PdSe (No. 135) by r2SCAN shifted to the HSE06 gap -> theoretical absorption onset relative to the band gap 0.10 eV, photon energy hν at the 10 per micron onset of direct absorption 1.28 eV, optical absorption coefficient for vertical transitions at a wavelength of 589 nm 53 per μm, ideal PCE at 0.5 μm absorber thickness (direct transitions only) 27.3 %
InAl2Cl8 (C2/m) by r2SCAN+rVV10 shifted to the HSE06 gap -> theoretical absorption onset relative to the band gap 0.05 eV, photon energy hν at the 10 per micron onset of direct absorption 1.21 eV, optical absorption coefficient for vertical transitions at a wavelength of 589 nm 0.00 per μm, ideal PCE at 0.5 μm absorber thickness (direct transitions only) 4.4 %
Cs₅AuP₂ (No. 194) by r2SCAN+rVV10 shifted to the HSE06 gap -> theoretical absorption onset relative to the band gap 0.58 eV, photon energy hν at the 10 per micron onset of direct absorption 1.71 eV, optical absorption coefficient for vertical transitions at a wavelength of 589 nm 14 per μm, ideal PCE at 0.5 μm absorber thickness (direct transitions only) 16.0 %
Rb2Hg2TeO6 (C2/m) by r2SCAN shifted to the HSE06 gap -> theoretical absorption onset relative to the band gap 0.69 eV, photon energy hν at the 10 per micron onset of direct absorption 3.88 eV, optical absorption coefficient for vertical transitions at a wavelength of 589 nm 0.069 per μm, ideal PCE at 0.5 μm absorber thickness (direct transitions only) 7.9 %
SrAg₂Se₂ (No. 164) by r2SCAN+rVV10 shifted to the HSE06 gap -> theoretical absorption onset relative to the band gap 0.05 eV, photon energy hν at the 10 per micron onset of direct absorption 2.93 eV, optical absorption coefficient for vertical transitions at a wavelength of 589 nm 5.4 per μm, ideal PCE at 0.5 μm absorber thickness (direct transitions only) 29.8 %
Cd₂BeO₃ (No. 36) by r2SCAN shifted to the HSE06 gap -> theoretical absorption onset relative to the band gap 0.29 eV, photon energy hν at the 10 per micron onset of direct absorption 3.21 eV, optical absorption coefficient for vertical transitions at a wavelength of 589 nm 0.00 per μm, ideal PCE at 0.5 μm absorber thickness (direct transitions only) 11.8 %
Na₃Th(CO₃)₄ (No. 155) by r2SCAN shifted to the HSE06 gap -> theoretical absorption onset relative to the band gap 0.01 eV, photon energy hν at the 10 per micron onset of direct absorption 2.08 eV, ideal PCE at 0.5 μm absorber thickness (direct transitions only) 15.9 %
Cu₂(SO₄)₃ (No. 148) by r2SCAN shifted to the HSE06 gap -> theoretical absorption onset relative to the band gap 0.10 eV, photon energy hν at the 10 per micron onset of direct absorption 1.78 eV, optical absorption coefficient for vertical transitions at a wavelength of 589 nm 41 per μm, ideal PCE at 0.5 μm absorber thickness (direct transitions only) 26.6 %